Calculated properties

Mg3HfTi2N6 [C2/m]
functional: DFT-r2SCAN
remark: doubtful
effective mass of electrons: 0.44 m_0

In4AlP4Sb [Imm2]
functional: DFT-r2SCAN
effective mass of electrons: 0.09 m_0

Cs2N3Cl [P4/mbm]
functional: DFT-HSE06
effective mass of electrons: 0.67 m_0

Ca4CuAg3Te4F4 [I-42m]
functional: DFT-PBEsol
effective mass of electrons: 0.22 m_0

Ge5S2Se2Te [R3m]
functional: DFT (LDA)
remark: doubtful: the gap is so narrow that the bands may be inverted
effective mass of electrons: 0.41 m_0

perovskite YGaO3 [Pnma]
functional: DFT-PBEsol
effective mass of electrons: 0.46 m_0

Cs3KLi2Sb2 [Pm]
functional: DFT-r2SCAN
effective mass of electrons: 0.23 m_0

Mg2Zn5Hg3S6Se4 [C2]
functional: N12
effective mass of electrons: 0.13 m_0

CaOCl [C2/m], atomically thin sheet, 1-layer
functional: HSE06+D3
effective mass of electrons: 0.80 m_0

double perovskite CaHe2ZrF6
functional: r²SCAN+D3(BJ)-ATM
remark: doubtful
effective mass of electrons: 3.11 m_0

lutetium oxyfluoride (LuOF) [R-3m]
functional: DFT-r2SCAN
remark: doubtful
effective mass of electrons: 0.42 m_0

RbAlS2 [Ama2]
functional: HSE12+SOC
effective mass of electrons: 0.37 m_0